| Crystal | Symmetry | Theory | ρ [g/cm³] |
|---|---|---|---|
| monoclinic VSb₃(PO₄)₄ | No. 6 | r²SCAN+U | 4.11 |